TiNbFe₄Sn₂ [#123], double counting: fixed, bands: pbesol, kelvin: 600 by PBEsol+DMFT at 600 K with a fixed double counting, paramagnetic → DMFT-calculated electronic gap of the paramagnet 0.0 eV, DMFT quasiparticle mass enhancement m*/m_b 2.20, DMFT Sommerfeld coefficient per mole of formula units 47.5 mJ/(mol K²), largest long-time local moment (z component, paramagnetic DMFT) 0.70 μB, largest instantaneous local magnetic moment along one axis from DMFT 1.83 μB
Sc₆Mn₃Ni₆RuGa₂ [#12], (3 1 0) surface by r2SCAN → surface energy σ 1.8 J/m^2
Ag₂TaNbTe₅ [#2] by r²SCAN+rVV10 → crystal density 8.13 g/cc, energy above the convex hull of competing phases 19 meV/atom, cohesive energy per atom 4.11 eV per atom, density of states at the Fermi energy 0.18 per eV per atom
MgV₂O₆ [#64] by r²SCAN+rVV10 → calculated electronic band gap 3.0 eV
ZnHfN [#7] by r2SCAN → volume per atom 13 A^3/atom
ZrFe4P2 [P42/mnm] by r²SCAN with spin-orbit coupling, self-consistent → self-consistent r2SCAN magnetocrystalline anisotropy constant K 1.13 MJ/m³, MCA energy per magnetic atom calculated self-consistently with r²SCAN 0.158 meV
NiAl₃O₄(OH)₄ [#4] by r²SCAN+U → bulk modulus B_0 146 GPa
Ag₄PtSe₃ [#147] by r²SCAN+rVV10 → volume per atom 20 A^3/atom
Ca₂Os₂O₇ [#44] by r2SCAN → highest magnetic moment on any atom 1.22 μB, μ_0M_s 0.00 T
CsFeO₂ [#5] by r²SCAN+U → volume per atom 25 A^3/atom
MnAuSi₂ [#1] by r2SCAN → magnetic moment 0.0 μ_B/atom
SrGdMnGaO₆ [#4], (0 1 0) surface by r²SCAN+U (remark: may be polar) → surface energy σ 1.5 J/m^2